Computed values

HSEsol predicts that hexagonal TaMnPd<sub>6</sub> (P-6m2) has a DOS within ~0.2 eV of E<sub>F</sub> of 0.237 states/eV per atom, a spin polarization near E<sub>F</sub> of -2.87 % and a largest local spin magnetic moment μ<sub>spin</sub> of 4.479 Bohr magnetons. rVV10 predicts that 6R-TaSe2 (R3m) (+1% biaxial strain in the (0001) plane, other dimensions held) has a DOS within ~0.2 eV of E<sub>F</sub> of 0.682 states/eV per atom, an energy relative to the unstrained structure of 2.457 meV atom⁻¹ and an avg. in-plane stress (+ = tension) of 1.711 GPa. vdW-DF-C09 gives Pd6CoAl2 (Fmmm) (+2% biaxial strain in the (001) plane) a DOS within ~0.2 eV of E<sub>F</sub> of 0.857 states/eV per atom, a spin polarization near E<sub>F</sub> of -62.48 % and a largest local spin magnetic moment μ<sub>spin</sub> of 1.688 Bohr magnetons. SCAN+rVV10 predicts that tetragonal Sc<sub>2</sub>PdSb<sub>3</sub> (P-4m2) (remark: doubtful) has a DOS within ~0.2 eV of E<sub>F</sub> of 0.596 states/eV per atom.